Simulation summary

Q: What does r²SCAN give for Al4GeO8 in C2/m (uniaxially strained by -2% along [100]) (remark: without LO-TO splitting)?
A: The highest zone-center phonon frequency is 909 cm-1.